DFT results

HfPtSi2 (Pmn21), Ge-for-Si substitution (next to 3 Hf, 4 Pt and 3 Si), substitution level 1/16 by PBEsol → density of states within about 0.4 eV of the Fermi energy 0.348 states/eV per atom
ordered Sn0.5Ge0.5Te2, isolated sheet by LDA → density of states within about 0.4 eV of the Fermi energy 0.651 states/eV per atom
hafnium disilicide (Fddd), (100) slab, slab thickness = 3.8 Å by PBE → E_vac − EF 3.69 eV; vs lab value: HfSi2 (Cmcm): work function 4.51 eV (298 K)
PtZnSn2 (P-3m1) by PBE → volume 21.8 Å³ per atom